First-principles data

With r²SCAN, we obtain for ordered Ba0.75Sr0.25Al2 (space group R3m) a calculated bandgap energy of 0.00 eV.

With r2SCAN+rVV10 shifted to the HSE06 gap, we obtain for KSbSe2 (space group P-1) a calculated excess of the optical onset over the energy gap of 0.08 eV, a direct absorption onset at α = 10 μm⁻¹ of 2.48 eV, a direct absorption coefficient at 589 nm of 0.00 per μm and an ideal PCE at 0.5 μm absorber thickness (direct transitions only) of 18.5 %.